* HF-induced splitting of Si(OH)3-N(CH3)SiH3 (SiCN model cluster) at its Si–N bond under aqueous conditions, microsolvated by 3 extra waters, 1 mol/L etchant, associative route: ωB97M-V/SMD//B3LYP-D4 (remark: this method missed its lab check; the change with temperature is unreliable; ωB97M-V's Si-N barriers are far below those from measured etch rates) free energy of activation ΔG_act (80 °C, max. rise from reactants or any prior minimum) 47.1 kJ mol⁻¹, common logarithm of the transition-state theory (TST) rate per bond per second in 1 molar etchant at 80 °C 5.9
* α-quartz SiO2 [P3221], Hf on Si's site next to Zr on Si's site, charge -1, spin 1/2, about C1 symmetry, nucleus: O with 1 Si at 1.58 Å and 1 Hf at 1.95 Å, 3.7 Å from the atom with the most spin: HSE (remark: a lower, rearranged state exists) isotropic hyperfine parameter a for ¹⁷O -24.4 MHz, A_dip(¹⁷O) (A∥ = A_iso + 2A_dip) -2.73 MHz, CQ(¹⁷O) -3.05 MHz, electric field gradient asymmetry parameter 0.21, spin density integrated over the atom's Voronoi cell 0.061 electrons, atomic s spin population ρs (PAW sphere) 0.003 electrons
* bixbyite indium(III) oxide [Ia-3], B_{In}, boron relaxed away from the ideal C2 indium position, +2 charged defects at 1×10²⁰ per cm³, scattering by free carriers omitted: HSE06 (partly with r²SCAN force constants) + T-matrix and Boltzmann transport (remark: the same calculation in r2SCAN missed its lab check on dopants that give free carriers) κ_lat at 300 K with the defects modeled as pure mass disorder 12.2 W m⁻¹ K⁻¹
* Mn diffusion along the Σ7 (21-30)[0001] symmetric tilt grain boundary in hcp Ru: GGA-PBEsol (remark: the same calculation in r2SCAN missed its lab check) ΔE_sub of Mn relative to the most stable Mn state there 0.00 eV, energy of the Mn_Ru–V_Ru pair relative to the most stable Mn state there 0.92 eV, interstitial or interstitialcy Mn defect energy, with the most stable Mn state there as zero 0.35 eV
* (0001) surface of β-Si3N4 covered with NH2 (6.0 nm⁻²) and NH (6.0 nm⁻²), reaction Al-N-H* + SiH2I2 → Al-N-SiH2I* + HI (next cycle's ligand exchange; following N-H* + AlMe3 → N-AlMe2* + CH4 and then N-AlMe2* + NH3 → N-AlMe(NH2)* + CH4 and then N-AlMe(NH2)* + NH3 → N-Al(NH2)2* + CH4; the grafted Al is bonded to one N and two NH2 of the surface), in-plane supercell area of 1.50 nm²: r²SCAN+rVV10 (remark: this method missed its lab check on barriers; a barrierless path may exist; a higher saddle may lie on the way; the saddle covers only a later part of the step; the saddle covers only part of the step) reverse barrier height measured from the adsorbed product state 0.54 eV
* bimolecular gas-phase abstraction step GeH3 + SiF4 → GeH3F + SiF3: r²SCAN-D4//ωB97X-D3(BJ) (remark: the same calculation in ωB97M-V missed its lab check on activation energies; the saddle lies below the separated products) activation enthalpy at 298 K relative to the separated reactants on the doublet surface 146.3 kJ mol⁻¹
* gas-phase ion-pair formation e⁻ + InMe2(dmp) → InMe2⁻ + dmp⁺ (rearranged) + e⁻, dmp: 3-dimethylaminopropyl: CCSD(T)//ωB97X-D3(BJ) (remark: not checked against measurements) reaction threshold energy from thermochemistry at 0 K 6.97 eV
* monoclinic zirconium dioxide, nearest-neighbor Ta_{Zr}–O_{i} pair, charge 0, spin 1/2, about C1 symmetry, nucleus: O with 3 Zr at 2.04 to 2.18 Å, 2.56 Å from the atom with the most spin: HSE (remark: this charge is never the stable one) isotropic hyperfine parameter a for ¹⁷O -7.22 MHz, A_dip(¹⁷O) (A∥ = A_iso + 2A_dip) -5.08 MHz, CQ(¹⁷O) -0.88 MHz, electric field gradient asymmetry parameter 0.86, spin density integrated over the atom's Voronoi cell 0.028 electrons, atomic s spin population ρs (PAW sphere) 0.001 electrons
* amorphous phase of SrTiO3, reaction Sr-O + NH3 → Sr-NH2 + H-O of one molecule with one Sr-O bond, at one 2.79 Å bond picked as typical, with the attacked Sr bonded to 8 O, and the leaving O to 3 Ti and 2 Sr at angles of 75°, 83°, 88° and 161° to the bond: PBE0-D3(BJ) on r²SCAN+rVV10 geometries (remark: a learned potential made the glass) calculated Γ-point band gap of the cell before the molecule is introduced 5.65 eV, calculated band gap Eg of the simulation cell (Γ point, pre-reactive complex) 5.56 eV
* wurtzite AlN co-doped with Zn (8.33% of cation sites) and Zr (8.33% of cation sites), ε = +1% (biaxial), (0001) film, Al40Zn4Zr4N48 SQS supercell, collective wurtzite-to-wurtzite inversion via the layered-hexagonal geometry: r²SCAN (remark: not checked against measurements) energy barrier for polarization reversal 297.8 meV per formula unit, relative energy of the reversed state (initial state = 0, dopants not redistributed) 0.0 meV per formula unit, ½ΔP on switching, c-axis component 120.0 μC/cm²
* 4H-silicon carbide, nearest-neighbor S_{C}–H_{i} pair, 4H polytype, charge +1, on the C site with 4 Si at 1.89 Å, atom: S with 4 Si at 2.17 to 2.34 Å, part of the defect: HSE06 ΔSCF on r²SCAN geometries (remark: such values missed their lab check, which had only other elements) S 2p core-level shift with respect to S_C in the +2 charge state -0.83 eV
* diamond (carbon), Na_{C}, net spin moment: 2 μB for charge +1, 3 μB for charge 0, metastable defect configuration for charge +1: DD-r²SCAN (remark: may be a broken-symmetry spin state; such values missed their lab check) vertical emission energy for radiative electron capture at charge state +1 3.82 eV, vertical optical ionization energy, electron to the conduction band, initial charge state 0 3.94 eV, classical (Franck-Condon) emission energy for radiative hole capture at charge 0 1.65 eV, vertical valence-band-to-defect transition energy, initial charge +1 1.77 eV
* the gas-phase silylation WBr5 + SiHCl3 → W(SiCl3)Br4 + HBr: ωB97X-D3(BJ) length of the reacting W–Br bond in the first reactant 2.39 Å, Mayer bond order of the first reactant's reacting tungsten–bromine bond 1.20, Hirshfeld partial charge on the W atom of the first reactant 0.39 e, H–Si bond length (reacting bond, second reactant) 1.47 Å, Mayer's bond order for the reacting hydrogen-silicon bond in the second-listed reactant 0.94
* interstitial Ti in amorphous LaAlO3, net charge +1, mean of the cells: PBEsol on r²SCAN geometries (remark: not checked against measurements; a learned potential made the glass; charge or spin leaves the guest in some cells; an electronic state is unsure) energy barrier to migrate 10 Å from the most stable site 2.70 eV
* SiHCl2 adsorbed on Si-terminated NbSi2(10-12) precovered with 7.8 CH3 per nm², 1.53 nm² cell: rev-vdW-DF2 (remark: the surface itself rearranges; may include a further rebuilding of the surface) q_ads (Bader) -0.58 e, work function change upon adsorption, ΔΦ 0.73 eV, maximum harmonic vibrational wavenumber of the adsorbate 2017 cm⁻¹
* Rh(CH2CHCH2)* + O* -> Rh* + CH2CH(CH2)O* on rhodium(100): RPBE//rev-vdW-DF2 (remark: this method puts whole depositions too far uphill) energy of reaction with all species adsorbed separately 0.56 eV
* reaction C2H6* → 2 CH3* on Mo/Si-terminated tetragonal MoSi2(110): RPBE//rev-vdW-DF2 (remark: the reactant is unbound in this method, so this means little) activation barrier relative to the adsorbed reactant 2.87 eV
* F⁻-induced Si–N bond scission in the SiBN model cluster SiF3-NHBH2 in water, microsolvated by 3 extra waters, 1 mol/L etchant, associative route: r²SCAN-D4/SMD//B3LYP-D4 (remark: this method missed its lab check; ωB97M-V's Si-N barriers are far below those from measured etch rates) free energy of activation ΔG_act (25 °C, max. rise from reactants or any prior minimum) 61.9 kJ mol⁻¹, common logarithm of the transition-state theory (TST) rate per bond per second in 1 molar etchant at 25 °C 1.9
* V_O with added N near the a-SiO2/a-InGaZnO4 interface, 2.2 Å from interface 2 on the amorphous InGaZnO4 side: TASK (remark: one site in one model; shallow levels aren't counted; the passivant doesn't stay bonded at the defect; the defect moves or rebonds away from this site; includes a wider rearrangement of the stack; a more oxidized form may be more stable) equilibrium trap charge state with EF at Ev of a-InGaZnO4 5 e, thermodynamically stable charge state for EF at the a-InGaZnO4 CBM -1 e
* zinc-blende gallium arsenide, nearest-neighbor Be_{Ga}–S_{As} pair, global-minimum configuration found for each charge state: DD-r²SCAN elastic dipole P at charge 0, with Pij = P δij (positive for expansion of the host) -7.4 eV
* hafnon (hafnium silicate), Sr_{Hf}, atoms exchanged with reservoirs of the pure elements: rev-vdW-DF2 with HSE06 band edges (remark: not checked against measurements) formation energy with the Fermi level at midgap 4.10 eV, stable charge state q at midgap EF -2 e
* titanium trialuminide [I4/mmm], S at a vacancy trap on the Ti sublattice, S coordinated by 3 Ti and 9 Al, one Al displaced from its site onto the Ti sublattice, vacancy formation energy included, S from H2S with H2 as by-product, removed Ti referenced to elemental Ti: r²SCAN+rVV10 on rescaled r²SCAN geometries (remark: not checked against measurements) dissolution energy neglecting zero-point vibrations 2.15 eV, solution energy including r2SCAN zero-point energy 2.05 eV
* CrO2Cl2 + CH3OH → CrO2(CH3O)Cl + HCl (gas-phase protonolysis): ωB97M-V//ωB97X-D3(BJ) (remark: this method missed its lab check on activation energies) H(TS) − H(separated reactants) at 298 K on the singlet (S = 0) surface 58.3 kJ mol⁻¹
* HfZrO4 [Pc], Ta on Hf's site next to Y on Hf's site, an ordered alloy, in its lowest form at each charge: r²SCAN (remark: its two charges lie on unlike sites or axes; not checked against measurements) acceptor level (0/−1) above Ev 4.11 eV, pressure coefficient of ε(0/-1) − EV 11 meV/GPa, d(EC − ET)/dp, 0/-1 level 2 meV/GPa
* Si(100)-(2×1), with one OH and one H on each dimer, and every OH on the same side of the row, C atom (in a molecule with no bond to the surface; bonded to 3 H and S) of intact adsorbed MeSO3H, coverage 0.85 per nm²: HSE06 ΔSCF on r²SCAN+rVV10 geometries (remark: not checked against measurements; the surface is metastable, as it has a lower form; at best metastable, as a reacted form is lower) C 1s CLS (ref.: C bonded to 3 H and S in MeSO3H gas) -1.09 eV
* the reaction BH3* → BH2* + H* on Mo(321) precovered with 7.2 Br per nm², 1.11 nm² cell: optB88-vdW//rev-vdW-DF2 (remark: the same calculation in rev-vdW-DF2 missed its lab check on clean surfaces' barriers) activation barrier relative to the adsorbed reactant 0.06 eV, ETS − E(separately adsorbed products) 0.53 eV, ETS(covered) − ETS(clean), both relative to the gas phase 0.47 eV
* gaseous GaMe(NHMe), name: methyl(methylamido)gallium: G0W0@ωB97X-D3(BJ)//ωB97X-D3(BJ) (remark: not checked against measurements) ionization energy of occupied level 1, counted from the highest, degenerate levels grouped 7.5 eV, ionization energy of occupied level 2, counted from the highest, degenerate levels grouped 8.8 eV, ionization energy of occupied level 3, counted from the highest, degenerate levels grouped 10.5 eV, ionization energy of occupied level 4, counted from the highest, degenerate levels grouped 11.1 eV, ionization energy of occupied level 5, counted from the highest, degenerate levels grouped 13.0 eV, ionization energy of occupied level 6, counted from the highest, degenerate levels grouped 13.3 eV
* interstitial Ga near the interface of amorphous Al2O3 on amorphous InGa3Zn2O8, 1.3 Å into the amorphous InGa3Zn2O8 from interface 1, bonded to 4 O at charge +3, bonded to 1 Ga + 3 O at charge +1: HISS (remark: one site in one model; shallow levels aren't counted; includes a wider rearrangement of the stack; the defect moves or rebonds away from this site) Fermi-level-independent charge state in the band gap of amorphous InGa3Zn2O8 3 e
* Ta54N36O10 in the amorphous state, quenched from the melt: r²SCAN on PBEsol geometries (remark: a learned potential made the glass) rough Ta-derived fraction of the atom-projected DOS at the Fermi level 91 %, rough N-derived fraction of the atom-projected DOS at the Fermi level 7 %, rough O-derived fraction of the atom-projected DOS at the Fermi level 2 %
* gas-phase dissociation TaCl4(hfac) → TaCl4 + hfac, hfac: hexafluoroacetylacetonato: ωB97M-V//ωB97X-D3(BJ) (remark: not checked against measurements) bond dissociation energy (BDE) at 0 K 4.12 eV
* amorphous gallium zinc oxide with an atomic Ga:Zn ratio of 1:1, Zn atom (bonded to 4 O; 3.15 Å from the defect) at interstitial H (charge -1; as a hydroxyl; nearest metals Ga at 2.5 Å, Zn at 2.6 Å, Zn at 2.8 Å, Zn at 2.8 Å and Ga at 3.1 Å): HSE06 on r²SCAN geometries (remark: such values missed their lab check; a learned potential made the glass; metals trap two of the electrons; includes a lasting rearrangement of the glass) ⁶⁷Zn NMR quadrupolar coupling parameter C_Q 29.5 MHz
* amorphous indium gallium oxide with an atomic In:Ga ratio of 2:1, O atom (neighbours In at 2.11 Å (which has 5 O), In at 2.12 Å (6 O), In at 2.29 Å (5 O), In at 2.57 Å (6 O); 2.57 Å from the defect) at an O vacancy (charge 0; the missing O was bonded to 3 In; nearest metals In at 1.6 Å, In at 1.9 Å, In at 2.3 Å, In at 3.3 Å and In at 3.5 Å): LAK on r²SCAN geometries (remark: such values missed their lab check; a learned potential made the glass) C_Q (e²qQ/h) of ¹⁷O -3.18 MHz, quadrupolar asymmetry parameter ηQ 0.52